[r2SCAN+rVV10] As3GaIn2 (space group I-4m2, tetragonal), at T = 300 K: median free path (heat carriers) = 230 nm, median speed (heat carriers) = 2.2 km/s, median lifetime (heat carriers) = 93 ps